Simulation summary

Q: What does LAK on r2SCAN geometries give for an In atom (bonded to 5 O and 1 H; to 6 O without the defect; 2.30 Å from the defect) at an O vacancy holding one H (charge -1; as H on metal; the missing O was bonded to 1 In, 2 Ga and 1 Zn; nearest metals Ga at 1.9 Å, Ga at 2.2 Å, In at 2.3 Å, Ga at 2.9 Å and Zn at 3.0 Å) in a-InGaZnO4 at a low density of 4.75 g/cm³ (remark: such values missed their lab check, which had only other elements; a learned potential made the glass; metals trap two of the electrons, and in HSE06 such forms are almost never as stable as charge +1)?
A: The quadrupole coupling constant C_Q of ¹¹⁵In is -216 MHz.